Computed values

We ran r2SCAN meta-GGA on an O atom (bonded to 2 Ga and 1 Zn; 2.63 Å from the defect) at an O vacancy holding one H (charge -1; as H on metal; the missing O was bonded to 1 Ga and 3 Zn; nearest metals Zn at 1.5 Å, Ga at 1.7 Å, Zn at 2.0 Å, Zn at 2.3 Å and Ga at 3.5 Å) in amorphous In-Ga-Zn oxide (In:Ga:Zn = 1:3:6) (remark: such values missed their lab check; a learned potential made the glass; metals trap two of the electrons, and in HSE06 such forms are almost never as stable as charge +1) and found that its ¹⁷O QCC (C_Q) is 5.66 MHz and its asymmetry parameter η of the electric field gradient tensor is 0.37.